Simulation summary

- NaCuUTe$_{3}$ (space group Cmcm, orthorhombic): r²SCAN+rVV10 electron effective mass m* 2.30 m_0